DFT results

DFT-HSE06 gives ordered LuScGa₀.₂₅Al₁.₇₅O₆ (I4₁/a) a calculated band gap of 6.0 eV.

DFT-HSE06 gives HgPbK₂S₄ (I-42m) a calculated band gap of 2.3 eV.